DFT results

orthorhombic antipolar HfO₂ (space group No. 61, Pbca) containing aluminum on 12.5% and tungsten on 6.25% of its cation sites (relaxed lattice parameters and positions (zero stress), one Hf₂₆Al₄W₂O₆₄ SQS, no configurational averaging) was studied in r2SCAN+rVV10, where its effective coordination number of Al equals 5.2, its average bond distance of Al to its bonded neighbors equals 1.957 Å, its effective coordination number of Hf equals 6.8, its average bond distance of Hf to its bonded neighbors equals 2.126 Å, its effective coordination number of W equals 6.1 and its average bond distance of W to its bonded neighbors equals 1.953 Å.
Within r2SCAN+rVV10, rs-AlN with 6.25 cation% Mg and 2.08 cation% Mo (relaxed lattice parameters and positions (zero stress), one Al₄₄Mg₃MoN₄₈ SQS, no configurational averaging) is found to have an effective coordination number of Al of 5.9, an average bond distance of Al to its bonded neighbors of 2.022 Å, an effective coordination number of Mg of 6.0, an average bond distance of Mg to its bonded neighbors of 2.103 Å, an effective coordination number of Mo of 5.8 and an average bond distance of Mo to its bonded neighbors of 2.006 Å.
Within r2SCAN+rVV10, rs-Al₀.₆₇Sc₀.₃₃N with 8.33 cation% Ca and 8.33 cation% Si (relaxed lattice parameters and positions (zero stress), one Al₂₄Sc₁₆Si₄Ca₄N₄₈ SQS, no configurational averaging) is found to have an effective coordination number of Al of 5.5, an average bond distance of Al to its bonded neighbors of 2.058 Å, an effective coordination number of Sc of 5.7, an average bond distance of Sc to its bonded neighbors of 2.183 Å, an effective coordination number of Ca of 5.7 and an average bond distance of Ca to its bonded neighbors of 2.289 Å.